Calculated properties

Calculations on CH2F2 adsorbed on α-cristobalite SiO2(101) with 4.9 single silanols per nm² (coverage 0.61 per nm², intact) with ωB97M-V//r2SCAN+rVV10 (remark: the same calculation in r2SCAN+rVV10 missed its lab check) yield an adsorption energy, negative when adsorption is favourable of -0.35 eV.
With RPBE-D3//r2SCAN+rVV10, we obtain for MeCHO adsorbed on diamond(100)-(2×1), with one H on each dimer atom (coverage 0.99 per nm², intact) (remark: not checked against measurements) an adsorption energy, negative when adsorption is favourable of -0.24 eV.
Calculations on SiH₃(NiPr₂)/bixbyite-Y₂O₃(111) (clean surface) (coverage 0.52 per nm², intact) with HSE06-D3//r2SCAN+rVV10 (remark: not checked against measurements) yield an adsorption energy, negative when adsorption is favourable of -2.09 eV.
Calculations on EtOH adsorbed on Si(100)-(2×1), with one NH2 and one H on each dimer, and every NH2 on the same side of the row (coverage 0.85 per nm², intact) with ωB97M-V//r2SCAN+rVV10 (remark: not checked against measurements) yield an adsorption energy, negative when adsorption is favourable of -0.63 eV.
With r2SCAN+rVV10//rev-vdW-DF2, we obtain for surface-bound CH₃NCH₂ on aluminum-terminated RuAl(100) (remark: the same calculation in rev-vdW-DF2 missed its lab check) a surface binding energy of the adsorbate, Eb (negative if bound) of -1.56 eV and an energy of formation from CH₄(g), NH₃(g) and H₂(g) of 1.93 eV.
Calculations on a freestanding MoS₂ monolayer with adsorbed GaCl₃ (coverage 0.72 per nm², intact) with HSE06-D3//r2SCAN+rVV10 (remark: not checked against measurements; counts from the monomer, though the vapour can be largely dimers) yield an adsorption energy, negative when adsorption is favourable of -0.96 eV.
With rev-vdW-DF2//r2SCAN+rVV10, we obtain for WCl₅ on β-Si₃N₄(0001) (6.0 F/nm², 6.0 NH/nm²) (coverage 0.67 per nm², intact) (remark: not checked against measurements) an adsorption energy, negative when adsorption is favourable of -0.47 eV.
Calculations on hydroxylated monoclinic ZrO₂(1̄11) (4.5 bridging OH per nm²) with adsorbed SiH₃(NiPr₂) (coverage 0.75 per nm², intact) with rev-vdW-DF2//r2SCAN+rVV10 (remark: not checked against measurements; a bond of the surface opens) yield an adsorption energy, negative when adsorption is favourable of -0.83 eV.
With vdW-DF2, we obtain for GeCl₄ on H-covered Ru(0001) (θ_H = 1 ML, fcc hollows) (coverage 0.99 per nm², intact) (remark: not checked against measurements) an adsorption energy, negative when adsorption is favourable of -0.39 eV.
With RPBE-D3//r2SCAN+rVV10, we obtain for CF2 adsorbed on chlorinated monoclinic HfO2(-111), with 2.3 terminal Cl and 6.9 bridging Cl per nm² (coverage 0.76 per nm², intact) (remark: not checked against measurements; at best metastable, as a reacted form is lower in r2SCAN+rVV10) an adsorption energy, negative when adsorption is favourable of -0.04 eV.
Calculations on HN(CH₃)₂* on N/Ti-terminated TiN(100) with RPBE//rev-vdW-DF2 (remark: the same calculation in rev-vdW-DF2 missed its lab check) yield a surface binding energy of the adsorbate, Eb (negative if bound) of -0.19 eV and an energy of formation from CH₄(g), NH₃(g) and H₂(g) of 2.00 eV.
With rev-vdW-DF2//r2SCAN+rVV10, we obtain for SiH2(NEt2)2 adsorbed on hydroxylated α-Al2O3(0001), with 15.3 bridging OH per nm² (coverage 0.73 per nm², intact) (remark: not checked against measurements) an adsorption energy, negative when adsorption is favourable of -0.73 eV.
Calculations on AlMe2Cl adsorbed on bare anatase TiO2(001) (coverage 0.78 per nm², intact) with r2SCAN+rVV10 (remark: not checked against measurements; the real surface's reconstruction is left out; counts from the monomer, though the vapour can be largely dimers; at best metastable, as a reacted form is lower in r2SCAN+rVV10) yield an adsorption energy, negative when adsorption is favourable of -3.19 eV.
Calculations on Ge(100)-(2×1) with one Cl on each dimer atom and adsorbed XeF₂ (coverage 0.78 per nm², intact) with r2SCAN+rVV10 (remark: not checked against measurements; at best metastable, as a reacted form is lower in r2SCAN+rVV10) yield an adsorption energy, negative when adsorption is favourable of -0.49 eV.
With HSE06-D3//r2SCAN+rVV10, we obtain for H₂O adsorbate on non-crystalline InGaZnO₄ with an areal density of 6.9 OH groups per nm² (coverage 0.86 per nm², intact) (remark: not checked against measurements; one small patch, and a learned potential made the glass; the surface is metastable, as it has a lower form) an adsorption energy, negative when adsorption is favourable of -0.95 eV.
Calculations on Si(NCO)₄ on unpassivated, bare Cu(111) (coverage 1.14 per nm², intact) with rev-vdW-DF2 (remark: the same calculation in r2SCAN+rVV10 missed its lab check) yield an adsorption energy, negative when adsorption is favourable of -0.56 eV.
With r2SCAN+rVV10//rev-vdW-DF2, we obtain for surface-bound N(CH₃)₃ on aluminum-terminated Al₃Ta(110) (remark: the same calculation in rev-vdW-DF2 missed its lab check) a surface binding energy of the adsorbate, Eb (negative if bound) of -1.17 eV and an energy of formation from CH₄(g), NH₃(g) and H₂(g) of 1.79 eV.
With RPBE//rev-vdW-DF2, we obtain for AlH(CH₃)F/γ-TiAl(110) (Al-terminated) (remark: the same calculation in rev-vdW-DF2 missed its lab check) a surface binding energy of the adsorbate, Eb (negative if bound) of -1.25 eV and a formation energy (reference phases: Al(s), CH₄(g), HF(g), H₂(g)) of -1.46 eV.
Calculations on H₂* on C-precovered Mo(321), 7.2 C nm⁻² (1.11 nm² cell) with RPBE//rev-vdW-DF2 (remark: the same calculation in rev-vdW-DF2 missed its lab check on clean surfaces; the surface itself rearranges) yield a surface binding energy of the adsorbate, Eb (negative if bound) of -0.25 eV.
With vdW-DF2, we obtain for B₂H₆ adsorbate on a clean NiSi(010) substrate, space group Pnma (No. 62, standard setting), b shortest (coverage 0.89 per nm², intact) (remark: not checked against measurements; the thin slab distorts; the surface is metastable, as it has a lower form; at best metastable, as a reacted form is lower in r2SCAN+rVV10; a bond of the surface opens) an adsorption energy, negative when adsorption is favourable of 0.15 eV.
With rev-vdW-DF2, we obtain for CH₃NCH₂ on the Si-terminated C49-TiSi₂(021) surface (a < c < b) (remark: this method missed its lab check) a surface binding energy of the adsorbate, Eb (negative if bound) of -1.69 eV and an energy of formation from CH₄(g), NH₃(g) and H₂(g) of 1.41 eV.
With rev-vdW-DF2, we obtain for (CH3)2NNH2 adsorbed on Rh(111) precovered with 7.9 NH per nm² (1.01 nm² cell) (remark: this method missed its lab check on clean surfaces) a surface binding energy of the adsorbate, Eb (negative if bound) of -0.66 eV.
With RPBE//rev-vdW-DF2, we obtain for CoCp2 adsorbed on Al/Co-terminated CoAl(110) (remark: the same calculation in rev-vdW-DF2 missed its lab check; the program warned about an electronic state) a surface binding energy of the adsorbate, Eb (negative if bound) of 0.10 eV and a reaction energy of formation from solid cobalt, gaseous CH₄ and gaseous H₂ of 13.67 eV.
With r2SCAN+rVV10//rev-vdW-DF2, we obtain for SiF₂I₂ adsorbed on the Si-terminated (101̄1) surface of hexagonal MoSi₂ (remark: the same calculation in rev-vdW-DF2 missed its lab check) a surface binding energy of the adsorbate, Eb (negative if bound) of -0.57 eV and an E_form using HF, SiH₄, HI and H₂ gases as references of -4.55 eV.
With HSE06-D3//r2SCAN+rVV10, we obtain for SiH₄ on GaAs(110) with OH on all top Ga sites and H on all top As sites, one per site (coverage 0.74 per nm², intact) (remark: not checked against measurements; the surface is metastable, as it has a lower form) an adsorption energy, negative when adsorption is favourable of -0.28 eV.
Calculations on O2 adsorbed on hydroxylated wurtzite ZnO(0001), with 5.6 bridging OH per nm² (coverage 0.92 per nm², intact) with r2SCAN+rVV10 (remark: not checked against measurements; the slab has an unscreened polarization field) yield an adsorption energy, negative when adsorption is favourable of -0.22 eV.